Simulation summary

Crystal	Symmetry	System	Theory	Result
zinc oxide (ZnO)	-	Ni dopant on a Zn site (NiZn), charge +1, spin 3/2, about C3v symmetry, nucleus: Zn with 4 O at 1.95 to 2.03 Å, 3.25 Å from the atom with the most spin, mean of 6 alike	DFT-HSE06	zinc-67 nuclear quadrupole coupling constant (NQCC) 11.3 MHz; electric field gradient asymmetry parameter 0.21; Voronoi spin population of the atom 0.004 electrons; s-orbital spin population in the atom's PAW sphere -0.001 electrons; d-projected spin magnetization within the atom's PAW sphere 0.004 electrons
InGaZnO4	P2/m	N on O's site, Ga and Zn ordered in rows, charge 0, spin 1/2, on the O site with 2 Ga and 2 Zn at a mean 2.03 Å, about Cs symmetry, nucleus: Zn with 4 O at 1.95 to 1.99 Å, 2.5 Å from the atom with the most spin	r2SCAN on HSE06 geometries	zinc-67 nuclear quadrupole coupling constant (NQCC) -6.07 MHz; Voronoi spin population of the atom 0.022 electrons